Computed values

We ran r2SCAN+U on MnSnMoO6 (P42nm) and found that its calculated E_gap is 0.81 eV.
When triclinic C16H13ClINO (P-1, no. 2) is calculated with r2SCAN+rVV10, the N 2p PDOS per atom integrated over occupied states is 3.2, the centroid of the occupied N 2p PDOS (E_VBM = 0) is -4.58 eV, the I 5p PDOS per atom integrated over occupied states is 4.9, the centroid of the occupied I 5p PDOS (E_VBM = 0) is -1.55 eV, the Cl 3p PDOS per atom integrated over occupied states is 5.0 and the centroid of the occupied Cl 3p PDOS (E_VBM = 0) is -3.25 eV.
We ran r²SCAN on CaRhAuGa2 (P4/nmm) and found that its perceptual lightness L* is 83, its CIE 1976 a* coordinate is 0.00, its color parameter b* is 3 and its CIELAB chroma C* is 3.
When tetragonal GaPd6Ge (I-42m, no. 121) is calculated with r²SCAN, the perceptual lightness L* is 82, the CIE 1976 a* coordinate is -2, the color parameter b* is 5 and the CIELAB chroma C* is 6.
We ran r²SCAN on hexagonal InCuY (P-62m, no. 189) and found that its EFG tensor eigenvalue V_zz for Y is -2.88 ×10²¹ V/m², its asymmetry parameter of the electric field gradient at Y is 0.55, its EFG tensor eigenvalue V_zz for In is -6.75 ×10²¹ V/m², its asymmetry parameter of the electric field gradient at In is 0.06, its magnitude of e²qQ/h at the In site is 126 MHz and its highest nuclear quadrupole resonance frequency of indium is 21.0 MHz.
When VMoAl (Cmcm) is calculated with r²SCAN, the perceptual lightness L* is 79, the CIE 1976 a* coordinate is 2, the color parameter b* is -1 and the CIELAB chroma C* is 2.
When orthorhombic InCoMn2 (Imm2, no. 44) is calculated with r2SCAN + spin-orbit coupling, the μ_orb of Co (spins ∥ b) is 0.061 μ_B and the orbital magnetic moment of cobalt with spins along the a axis is 0.065 μ_B.
We ran HSE on Sr5Se7 (P-1) and found that its calculated E_gap is 2.49 eV.
We ran r2SCAN shifted to the HSE06 gap on post-titanite CaGe2O5 and found that its real part of the refractive index for E ∥ a at 589 nm is 1.83, its refractive index along the b axis at 589 nm is 1.91 and its c-axis refractive index at 589 nm is 1.90.
When triclinic V2CaO4 (P1, no. 1) is calculated with r2SCAN+U, the mean Ca Bader volume is 12.6 Å^3, the mean V Bader volume is 8.5 Å^3 and the mean O Bader volume is 13.8 Å^3.
We ran r2SCAN+rVV10 on FeNb3Se8S2 (Pm) and found that its maximum integrated spin magnetization within an atomic sphere is 3.02 μ_B.
We ran r²SCAN on hexagonal Ni12Tm2P7 (P-6, no. 174) and found that its bare Drude plasma energy is 1.92 eV, its unscreened plasma energy (minimum over polarisation directions) is 1.21 eV, its energy of the lowest-lying plasmon is 20.10 eV, its −ε_1/ε_2 at 633 nm is 0.01, its total solar absorptance of an opaque surface is 46 % and its visible light transmittance of a 10 nm film is 33 %.